Computed values

InS (space group Pnnm) (at 600 K) was studied in DFT (r2SCAN), where its phonon frequency below which 50% of the heat is carried equals 31 cm⁻¹ and its phonon frequency below which 90% of the heat is carried equals 85 cm⁻¹. BiAlIrO6 (space group #163) (for T = 600 K) was studied in DFT (r2SCAN), where its phonon frequency below which 50% of the heat is carried equals 58 cm⁻¹ and its phonon frequency below which 90% of the heat is carried equals 301 cm⁻¹. Within DFT (r2SCAN), Sr4GaTaO8 (space group Cmmm) (at 300 K) is found to have a phonon frequency below which 50% of the heat is carried of 66 cm⁻¹ and a phonon frequency below which 90% of the heat is carried of 325 cm⁻¹. YFeTeO6 (space group P-31c) (at 600 K) was studied in r²SCAN+U, where its phonon frequency below which 50% of the heat is carried equals 72 cm⁻¹ and its phonon frequency below which 90% of the heat is carried equals 192 cm⁻¹. tetragonal zircon bismuth vanadium tetraoxide (space group #141) (for T = 300 K) was studied in DFT (r2SCAN), where its phonon frequency below which 50% of the heat is carried equals 66 cm⁻¹ and its phonon frequency below which 90% of the heat is carried equals 321 cm⁻¹. Ba2HfTiO6 (space group #99) (for T = 600 K) was studied in DFT (r2SCAN), where its phonon frequency below which 50% of the heat is carried equals 77 cm⁻¹ and its phonon frequency below which 90% of the heat is carried equals 313 cm⁻¹. Within r²SCAN+U, CaMg14NiO16 (space group Pmmm) (at 600 K) is found to have a phonon frequency below which 50% of the heat is carried of 87 cm⁻¹ and a phonon frequency below which 90% of the heat is carried of 268 cm⁻¹. Within DFT (r2SCAN), fcc platinum (for T = 300 K) is found to have a phonon frequency below which 50% of the heat is carried of 89 cm⁻¹ and a phonon frequency below which 90% of the heat is carried of 138 cm⁻¹. PtGeS (space group Pca21) (at 600 K) was studied in DFT (r2SCAN), where its phonon frequency below which 50% of the heat is carried equals 70 cm⁻¹ and its phonon frequency below which 90% of the heat is carried equals 110 cm⁻¹. Within DFT (r2SCAN), CaLa2PtO6 (space group #14) (for T = 300 K) is found to have a phonon frequency below which 50% of the heat is carried of 50 cm⁻¹ and a phonon frequency below which 90% of the heat is carried of 138 cm⁻¹. Within DFT (r2SCAN), Pt5Al3 (space group #55) (for T = 300 K) is found to have a phonon frequency below which 50% of the heat is carried of 47 cm⁻¹ and a phonon frequency below which 90% of the heat is carried of 123 cm⁻¹. Within DFT (r2SCAN), Zr2Pt2AlBi (space group I-42d) (at 600 K) is found to have a phonon frequency below which 50% of the heat is carried of 44 cm⁻¹ and a phonon frequency below which 90% of the heat is carried of 81 cm⁻¹. NaSr2PuO6 (space group #14) (for T = 300 K) was studied in DFT (r2SCAN), where its phonon frequency below which 50% of the heat is carried equals 47 cm⁻¹ and its phonon frequency below which 90% of the heat is carried equals 163 cm⁻¹. Within DFT (r2SCAN), CaAg2F8 (space group I422) (at 300 K) is found to have a phonon frequency below which 50% of the heat is carried of 38 cm⁻¹ and a phonon frequency below which 90% of the heat is carried of 145 cm⁻¹. Within r²SCAN+rVV10, LaGaTe2 (space group #11) (for T = 300 K) is found to have a phonon frequency below which 50% of the heat is carried of 26 cm⁻¹ and a phonon frequency below which 90% of the heat is carried of 89 cm⁻¹. α-phosphorus(V) nitride (space group #15) (for T = 300 K) was studied in DFT (r2SCAN), where its phonon frequency below which 50% of the heat is carried equals 150 cm⁻¹ and its phonon frequency below which 90% of the heat is carried equals 407 cm⁻¹.